Calculated properties

At the DFT-PBEsol level, the antifluorite Li2O(110) surface (4.9 Å film) shows an electron affinity χ of 1.70 eV.
According to DFT-r2SCAN, the monoclinic ordered Mg0.25Cd0.75S0.5Te0.5(010) surface (space group Cm) (4.3 Å film) has an electron affinity χ of 3.28 eV.
At the HISS+SOC level, the (100) surface of AgBiSF2 (space group Cmcm) (7.6 Å film) shows an electron affinity χ of 3.43 eV.
According to DFT-HSE06, the double perovskite CoFeLa2O6(11-20) surface (space group R-3) (8.2 Å film) has an electron affinity χ of 3.73 eV.
At the DFT-PBEsol level, the (11-20) surface of ZnAlAsSe (space group R3m) (4.0 Å film) shows an electron affinity χ of 3.35 eV.
At the DFT-PBEsol level, the (100) surface of RaSr2F6 (space group I4/mmm) (8.4 Å film) shows an electron affinity χ of 1.01 eV.
At the DFT-PBEsol level, the monoclinic SrCO3(010) surface (space group P21/m) (10.1 Å film) shows an electron affinity χ of 1.89 eV.
According to DFT-r2SCAN, a (11-20)-oriented slab of BiZnFr (about 9 Å thick) has an electron affinity χ of 2.49 eV.
At the DFT (LDA) level, the monoclinic Hg2CdSe3(010) surface (space group Cc) (19.5 Å film) shows an electron affinity χ of 5.12 eV.
At the DFT-r2SCAN level, the trigonal UCs2I6(10-10) surface (space group P-3m1) (14.3 Å film) shows an electron affinity χ of 4.18 eV.
At the DFT-PBEsol level, the (10-10) surface of HgPo (space group P3121) (13.3 Å film) shows an electron affinity χ of 4.25 eV.
According to WC, Zn on the Ga site in a sheet of ordered In0.75Ga0.25Se0.75S0.25 (1 in 4) has an electron affinity χ of 5.42 eV.